Calculated properties

Calculations on a two-dimensional (2D) nanosheet of TiSSe with DFT-LDA yield a unit-cell edge length a of 3.370 Å, an avg. NN distance r_NN of 2.421 Å and a thickness between the outermost atoms of 2.966 Å.

Calculations on Pt3NiSi4 (space group Pm) with GGA-PBE yield a unit-cell edge length a of 5.500 Å, a b-axis length of 3.569 Å, a unit-cell parameter c of 5.948 Å, a density of 10.76 g/cm³, an avg. NN distance r_NN of 2.390 Å and a conventional-cell β of 90.21 deg.